DFT results

r2SCAN molecular dynamics gives the recoil ejection of O from the surface of O-modified TiN(100) (N → 2 O, 11.2 per nm²), initially bare (11.31 eV primary knock-on atom O, 0.08 Å deeper than the outermost atom, 2 O–Ti bonds to the slab, directed along the normal toward vacuum, 0.71 nm² cell, 0 K, one simulation) a force on O at 4.71 fs (positive back toward the surface) of 4.62 eV/Å, a force on O at 9.97 fs (positive back toward the surface) of 5.66 eV/Å, a force on O at 15.22 fs (positive back toward the surface) of 4.91 eV/Å, a force on O at 22.88 fs (positive back toward the surface) of 2.28 eV/Å, a force on O at 31.93 fs (positive back toward the surface) of 1.65 eV/Å and a force on O at 42.42 fs (positive back toward the surface) of 1.19 eV/Å. r2SCAN molecular dynamics gives the recoil ejection of O from the surface of fluorinated wurtzite ZnO(0001), with 5.6 bridging F per nm² (8.959 eV primary knock-on atom O, 1.69 Å deeper than the outermost atom, 4 O–Zn bonds to the slab, directed along the normal toward vacuum, 1.08 nm² cell, 0 K, one simulation) a force on O at 58.63 fs (positive back toward the surface) of 0.57 eV/Å and a force on O at 76.62 fs (positive back toward the surface) of 0.31 eV/Å. r2SCAN molecular dynamics predicts that the recoil ejection of O from the surface of surface-chlorinated monoclinic HfO2(-111), Cl coverage 2.3 terminal + 6.9 bridging per nm² (13.65 eV primary knock-on atom O, 3.14 Å deeper than the outermost atom, 4 O–Hf bonds to the slab, directed along the normal toward vacuum, 1.31 nm² cell, 0 K, one simulation) has a force on O at 96.44 fs (positive back toward the surface) of 0.08 eV/Å.